the reaction cyclo[C(CH3)CH2CH2CHCH]* → MeCpH* + H* on Si-terminated ZrSi2(021) (axes c < a < b) (MeCpH: 1-methylcyclopentadiene) was studied in rev-vdW-DF2 (remark: not checked against measurements), where its ΔEr (each adsorbed species calculated separately) equals -0.13 eV.
the reaction Pt(CH3)2(CO)2* → Pt(CH3)(CO)2* + CH3* on Si-terminated PtSi(011) (axes b < a < c) precovered with 15.8 Si per nm² (slab cell with a surface area of 1.58 nm²) was studied in harmonic transition-state theory on r2SCAN+rVV10//rev-vdW-DF2 (remark: the same calculation in rev-vdW-DF2 missed its lab check on clean surfaces' barriers; the barrier may be too high, as the path starts above the reactants' lowest state; the surface itself rearranges; the search may have missed a lower arrangement of the layer; may be too fast, as any rise to the separated fragments isn't counted), where its log10 of the reactive sticking coefficient at 300 °C equals -1.6.
Within HSE, substitutional Mo in diamond (carbon) (charge -1, spin 1/2, about D2d symmetry, nucleus: C with 4 C at 1.54 to 1.56 Å, 2.96 Å from the atom with the most spin, mean of 4 alike) is found to have a ¹³C hyperfine tensor eigenvalue with the smallest absolute value of 0.96 MHz, an A(¹³C) principal value (second largest in magnitude) of 1.11 MHz, a ¹³C hyperfine tensor eigenvalue with the largest absolute value of 3.33 MHz and a core spin-polarisation contribution to the ¹³C Fermi contact term of 0.17 MHz.
The Ga–H complex (Ga_Sb–H_i) in cubic gallium(III) antimonide (charge state -1) was studied in r²SCAN (remark: such values missed their lab check, which had only other elements; one k-point can split like atoms by about 0.3 eV), where its Sb 3d ΔBE (initial state, defective minus perfect crystal, 3-atom average at 4.7 Å from the defect center) equals -0.28 eV.